Simulation summary

1. ordered Hf<sub>0.5</sub>Ti<sub>0.5</sub>S<sub>2</sub> in P-3m1, +2.4% uniaxial strain parallel to [0001]: r²SCAN+rVV10 calculated bandgap energy 0.63 eV
2. ordered In<sub>0.5</sub>Ga<sub>0.25</sub>Al<sub>0.25</sub>N in P3m1, P3m1 site ordering, fraction of unlike pairs = 40%: PBEsol relative energy taking the P3m1 atomic ordering with 20% unlike-species pairs as zero 0.663 meV per atom